Simulation summary

1. Ti₅MoCu₂ (I4/mmm, tetragonal): r²SCAN electronic density of states near the Fermi level (within about 0.2 eV) 1.258 states/eV per atom
2. PdCu₅ (Cmmm, orthorhombic), (1 0 0)-oriented surface, thickness t = 3.7 Å: r²SCAN electronic density of states near the Fermi level (within about 0.2 eV) 0.304 states/eV per atom
3. WC-type HfS: r²SCAN electronic density of states near the Fermi level (within about 0.2 eV) 0.062 states/eV per atom
4. Ti₃CuZn₂ (P4/mmm, tetragonal), (1 1 0)-oriented surface, thickness t = 7.8 Å: HSE electronic density of states near the Fermi level (within about 0.2 eV) 0.872 states/eV per atom
5. La₃Rh₂CuIn₃ (P6̄2m, hexagonal), (101̄0)-oriented surface, thickness t = 13.0 Å: HSE (remark: doubtful) electronic density of states near the Fermi level (within about 0.2 eV) 0.421 states/eV per atom
6. Zr₂NbAu (P4/mmm, tetragonal): r²SCAN+SOC electronic density of states near the Fermi level (within about 0.2 eV) 0.978 states/eV per atom, average Fermi velocity 3.856 10⁵ m/s
7. CrNi₄ (I4/m, tetragonal): HLE17 electronic density of states near the Fermi level (within about 0.2 eV) 1.222 states/eV per atom
8. LuIrAl (P6̄2m, hexagonal), (101̄0)-oriented surface, thickness t = 17.9 Å: HSE electronic density of states near the Fermi level (within about 0.2 eV) 0.509 states/eV per atom
9. ScVB₄, slab cut parallel to the (112̄0) plane, ca. 8 Å thick: HSE electronic density of states near the Fermi level (within about 0.2 eV) 0.252 states/eV per atom
10. YAg₂Al (Fm3̄m, cubic), (1 1 0)-oriented surface, thickness t = 11.9 Å: GGA-PBEsol electronic density of states near the Fermi level (within about 0.2 eV) 0.497 states/eV per atom
11. Ti₃TaRu₄ (P4/mmm, tetragonal), (1 1 0)-oriented surface, thickness t = 6.5 Å: HSE electronic density of states near the Fermi level (within about 0.2 eV) 0.540 states/eV per atom
12. AsP (C2/m, monoclinic): rVV10 electronic density of states near the Fermi level (within about 0.2 eV) 0.175 states/eV per atom, average Fermi velocity 6.105 10⁵ m/s
13. Co₂Pt₄CuAl (Cm, monoclinic): GGA-PBEsol electronic density of states near the Fermi level (within about 0.2 eV) 1.003 states/eV per atom, degree of spin polarisation around EF -53.39 %, largest on-site spin moment 1.756 μ_B
14. V5Cr (Cmmm), (100) surface, 4.1 Å film: HSE electronic density of states near the Fermi level (within about 0.2 eV) 1.052 states/eV per atom
15. CuInSn (P4₂/mmc, tetragonal): HSE electronic density of states near the Fermi level (within about 0.2 eV) 0.301 states/eV per atom
16. ScNi2Zn (P4/mmm), (110) surface, 6.6 Å film: r²SCAN (remark: doubtful) electronic density of states near the Fermi level (within about 0.2 eV) 0.409 states/eV per atom
17. V₁₁Cr (Cmmm, orthorhombic), (0 1 0)-oriented surface, thickness t = 6.3 Å: SOGGA electronic density of states near the Fermi level (within about 0.2 eV) 1.588 states/eV per atom
18. BaZn2AlSn (I4mm), (100) surface, 11.5 Å film: rMS-RPBEl electronic density of states near the Fermi level (within about 0.2 eV) 0.340 states/eV per atom
19. ZrCoSi (Pnma), (100) surface, 6.4 Å film: GGA-PBEsol electronic density of states near the Fermi level (within about 0.2 eV) 0.779 states/eV per atom
20. Sc₂PdAg (Fm3̄m, cubic): GGA-PBEsol electronic density of states near the Fermi level (within about 0.2 eV) 0.787 states/eV per atom, average Fermi velocity 4.814 10⁵ m/s, arithmetic mean of the Voigt and Reuss shear moduli 33.50 GPa, isotropic Young's modulus in the Voigt–Reuss–Hill (VRH) scheme 91.09 GPa, C11 139.2 GPa, C12 92.48 GPa
21. Ti2Ag5 (I4/mmm), (110) surface, 4.1 Å film: r²SCAN+rVV10 electronic density of states near the Fermi level (within about 0.2 eV) 0.818 states/eV per atom
22. Ta₄Nb₂C₅ (C2/m, monoclinic), (1 1 0)-oriented surface, thickness t = 13.5 Å: GGA-PBEsol electronic density of states near the Fermi level (within about 0.2 eV) 0.422 states/eV per atom
23. Ir3Sn4 (R-3m), (10-11) surface, 10.7 Å film: GGA-PBEsol (remark: doubtful) electronic density of states near the Fermi level (within about 0.2 eV) 0.528 states/eV per atom
24. Fe₅Pt₃Pd₂ (P4/mmm, tetragonal), (1 0 1)-oriented surface, thickness t = 10.6 Å: GGA-PBEsol electronic density of states near the Fermi level (within about 0.2 eV) 0.807 states/eV per atom, degree of spin polarisation around EF -52.91 %, largest on-site spin moment 3.073 μ_B
25. Cs2HgF6 (Fm-3m), (110) surface, 12.8 Å film: GGA-PBEsol (remark: doubtful: the cells may be in different spin or electronic states, so their differences needn't come from the stated change) electronic density of states near the Fermi level (within about 0.2 eV) 1.113 states/eV per atom
26. MgAgSn (I4/mmm, tetragonal), (1 1 0)-oriented surface, thickness t = 4.5 Å: GGA-PBEsol electronic density of states near the Fermi level (within about 0.2 eV) 0.265 states/eV per atom
27. CaMg₅Ga₂ (Immm, orthorhombic): GGA-PBEsol electronic density of states near the Fermi level (within about 0.2 eV) 0.367 states/eV per atom
28. LaCoNiAs₂, slab cut parallel to the (100) plane, ca. 8 Å thick: HSE electronic density of states near the Fermi level (within about 0.2 eV) 0.256 states/eV per atom, degree of spin polarisation around EF 46.10 %, largest on-site spin moment 1.727 μ_B
29. Pt₂AuGa₂ (P4/mbm, tetragonal), (1 0 0)-oriented surface, thickness t = 11.1 Å: LDA electronic density of states near the Fermi level (within about 0.2 eV) 0.302 states/eV per atom
30. La₂PdIn₂ (C2/m, monoclinic): GGA-PBEsol electronic density of states near the Fermi level (within about 0.2 eV) 0.799 states/eV per atom
31. Nb₂IrPdSi₂ (Pmc2₁, orthorhombic), (0 1 0)-oriented surface, thickness t = 7.3 Å: r²SCAN electronic density of states near the Fermi level (within about 0.2 eV) 0.712 states/eV per atom
32. Cr₂AgS₄ (C2/m, monoclinic), (0 0 1)-oriented surface, thickness t = 10.5 Å: GGA-PBEsol electronic density of states near the Fermi level (within about 0.2 eV) 0.380 states/eV per atom, degree of spin polarisation around EF -77.85 %, largest on-site spin moment 2.083 μ_B